Hg3Zn4Te7 (R3m) (R3m order with 43% unlike pairs) was studied in Stillinger-Weber (force field), where its volume equals 30.5 Å³ per atom.
BaPb3 (R-3m) (+2.25% uniaxial strain along [0001]) was studied in r2SCAN, where its density of states within about 0.4 eV of the Fermi level equals 0.473 states/eV per atom and its uniaxial stress, positive in tension equals 1.185 GPa.
InSb (Cmcm) (at 2 GPa) was studied in PBEsol, where its density of states within about 0.4 eV of the Fermi level equals 0.387 states/eV per atom.
Within HSE06, Ti8Cr (I4/mmm) is found to have a formation energy of 0.26 eV per atom.
Within SCAN, BaRhIrSn2 (I-4m2) (-1.2% biaxial strain in the (100) plane) is found to have a calculated band gap of 0.00 eV.
Within PBEsol, RbLi2AsCl6 (R-3) is found to have a shear modulus (Hill average) of 8.58 GPa, a Young's modulus (Hill average) of 21.92 GPa, an elastic constant C11 of 36.74 GPa, an elastic constant C12 of 10.94 GPa and an elastic constant C13 of 7.42 GPa.
As measured, unstrained PuO (cubic, Fm-3m) has a density of 13.9 g/cm³ (theoretical (fully dense)). PuO (R-3m) (+2.4% uniaxial strain along [1-100]) was studied in PBEsol, where its lattice constant c equals 8.471 Å, its density equals 15.19 g/cm³, its mean distance to the nearest neighbour equals 2.418 Å, its shortest distance from O to its first shell of neighbours equals 2.418 Å, its longest distance from O to its first shell of neighbours equals 2.433 Å and its mean transverse strain equals -0.702 %.
Ti2MoGe2Si4 (C222) (+1.5% biaxial strain in the (100) plane) was studied in LDA, where its calculated band gap equals 0.00 eV.
Mn2Mo3Pt2Ni3 (P4/mmm) (-1% biaxial strain in the (110) plane) was studied in PBEsol, where its density of states within about 0.2 eV of the Fermi level equals 0.886 states/eV per atom, its spin polarisation near the Fermi level equals -6.72 %, its energy relative to the unstrained cell equals 2.470 meV/atom and its mean in-plane stress, positive in tension equals -3.091 GPa.
Sc2Al3BN6 (R3) was studied in PBEsol, where its mean electron effective mass equals 2.21 electron masses.
Within PBEsol, Ba2SnTe3 (C2/c) (remark: doubtful) is found to have a hole mass (harmonic mean over directions) of 1.124 m_e.
Within PBEsol, HfCd (P4/nmm) (on the lattice of HfAg) is found to have an elastic constant C44 of 99.65 GPa.
HfRh4Zn2Si (P4/mmm) was studied in r²SCAN+SOC, where its density of states within about 0.2 eV of the Fermi level equals 0.205 states/eV per atom.
ordered HfSe1.8Te0.2 (P3m1) was studied in TM, where its density of states within about 0.4 eV of the Fermi level equals 0.167 states/eV per atom.
RbAgF6 (R-3) was studied in PBEsol, where its volume equals 15.8 Å³ per atom.
Within optB88-vdW, Ni2In-type MnFeGe (P63/mmc) is found to have a net magnetic moment of 1.29 μB per atom.